We ran DFT (PBEsol) on RhPdBi in P4/nmm and found that its V/N is 18.3 Å3/atom.

We ran DFT (r2SCAN) on Ti8FeCo3In4 in P1, no. 1 and found that its V/N is 16.7 Å3/atom.

We ran DFT (PBEsol) on Cs4RhO4 in C2/m, no. 12 and found that its V/N is 23.8 Å3/atom.

We ran DFT (PBEsol) on Cu2ZnGaTe4 in I-4, no. 82 and found that its V/N is 26.3 Å3/atom.

When Pt5Li4 in I4/mmm, no. 139 is calculated with GAM, the V/N is 15.5 Å3/atom.

When Sn2VMo2S10 in P-3m1, no. 164 is calculated with rVV10, the V/N is 20.4 Å3/atom.

When WMo7 in Fm-3m is calculated with DFT (r2SCAN), the V/N is 15.9 Å3/atom.

When Zr6FeCd5 in Immm, no. 71 (under 4 GPa) is calculated with DFT (PBEsol), the V/N is 19.3 Å3/atom.

We ran PET-OMat-S+D3(BJ) (machine-learned potential) on InAlTeSe2 in Cm, no. 8 and found that its V/N is 27.5 Å3/atom.

We ran DFT (r2SCAN) on Nb2NiBi in P2_1/m, no. 11 and found that its V/N is 18.3 Å3/atom.

We ran DFT (PBEsol) on MnFe2PdNi2 in Pmmm, no. 47 and found that its V/N is 11.6 Å3/atom.

When SnHg5SeTe5 in Pm, no. 6 is calculated with DFT (PBEsol), the V/N is 27.0 Å3/atom.